With r2SCAN+SOC, we obtain for Pt_Hf in rock-salt hafnium nitride (1 of 16 replaced) (remark: doubtful: it includes the strain energy of another functional's geometry) a substitution energy E_sub of 4.93 eV.